Mg3BeN2O (space group #123) by RPA@r2SCAN -> ΔHf -1.51 eV per atom
Li7TaO6 (space group #146), -2.4% biaxial strain in the (0001) plane by DFT-r2SCAN -> strain energy 6.628 meV per atom, ⟨σ∥⟩ (tension positive) -5.023 GPa